Simulation summary

At the r2SCAN+rVV10 level, the (210) surface of Zn₄Se₃S [No. 215] shows a surface formation energy of 0.91 J m⁻². At the r2SCAN meta-GGA level, SrPdAl intermetallic [No. 57] shows a total magnetic moment per atom of 0.00 μ_B/atom. At the r2SCAN meta-GGA level, magnesium cadmium sulfide (Mg₅CdS₆) [No. 157] shows an energy separation to the next conduction band at the CBM of 1.40 eV, a minimum splitting between the top two valence bands near the VBM of 0.00 eV, an effective hole mass m_h* along the direction of smallest mass of 1.61 m_0, a maximum eigenvalue of the hole effective-mass tensor of 2.35 m_0, a magnitude of the exchange splitting of the valence band edge of 0.00 eV and a splitting between the top two valence bands at the VBM of 0.02 eV. At the r2SCAN meta-GGA level, SmAu2Zn9 [I41/amd] (remark: 4f moments left out) shows a total magnetic moment per atom of 0.00 μ_B/atom. At the r2SCAN meta-GGA level, the (111) surface of MnNi7 [Fm-3m] shows a surface formation energy of 2.09 J m⁻². According to the study of a defect (r2SCAN, against HSE06's band edges, with one trapped carrier's self-interaction removed), an aluminum vacancy in magnesium gallium aluminum oxide (MgGaAlO₄) [No. 91] has a mid-gap defect formation energy in the most favourable chemical-potential limit of 4.44 eV. According to DD-r2SCANH with spin-orbit coupling, Mg3ZnSe4 [P-43m] has a DD-r2SCANH minimum direct gap minus fundamental gap of 0.00 eV. According to r2SCAN+rVV10, scandium telluride (Sc₁₀Te₁₉) [No. 86] has a mass per unit volume of 6.28 g/cm3, an energy relative to competing phases of 152 meV atom⁻¹, a cohesive energy per atom of 4.18 eV/atom and a DOS at the Fermi level of 0.25 per eV per atom. At the r2SCAN+rVV10 level, the (010) surface of scandium hafnium sulfide (ScHf₃S₆) [No. 12] shows a work function of 4.03 eV. According to r2SCAN meta-GGA, the (001) surface of Ta₃Ni₇ intermetallic [No. 2] (remark: on the TaNi side of (001), C next to Ta, H to Ni and Ta) has a r2SCAN activation energy for CH₄ dissociation from the gas phase of 0.117 eV, a ΔE‡_diss(CH₄*, r²SCAN) of 0.45 eV and a CH₄ dissociation TS energy (r2SCAN) of 0.12 eV. According to RPBE, the (130) surface of tantalum zinc nitride (Ta₃ZnN) [No. 63] has a DFT-RPBE adsorption energy E_ads of H of -0.93 eV, a RPBE-calculated adsorption energy E_ads for OH of -1.196 eV and a ΔE(*H) − ΔE(*OH) (GGA-RPBE) of 0.26 eV. At the r2SCAN meta-GGA level, the (1̄11) surface of calcium aluminum oxide (Ca₃Al₂O₆) [No. 1] shows a surface formation energy of 0.88 J m⁻².